At the r²SCAN+rVV10 level, C8H14MgN4O8 [P21/c] shows a volume of 8.8 Å³ per atom.